DFT results

| crystal | case | method | remark | core-level Zn 2p binding-energy shift (relative to its element's mean in the defect-free film) [eV] |
|---|---|---|---|---|
| low-density a-InGaZnO₄ (ρ = 4.75 g/cm³) | Zn atom (neighbours O at 1.84, 1.86 and 1.89 Å; nearest metal Zn at 2.71 Å; 2.8 Å from the defect) at an O vacancy (charge +2; the missing O was bonded to 1 Ga and 2 Zn; nearest metals Ga at 2.5 Å, Zn at 2.8 Å, Zn at 2.9 Å, In at 3.0 Å and Ga at 3.7 Å) | r²SCAN ΔSCF | not checked against measurements; a learned potential made the glass; without the cell's charged background, about 0.2 eV higher per unit of positive charge | 0.92 |